According to DFT (PBE), CdZnTe2 (P3m1) has an a of 4.509 angstrom, a c-axis length of 7.454 angstrom, a D_calc of 5.479 g cm⁻³, an average nearest-neighbour interatomic distance of 2.729 angstrom, a d_min(Te–first shell) of 2.682 angstrom and a first-shell Te bond distance (max.) of 2.854 angstrom.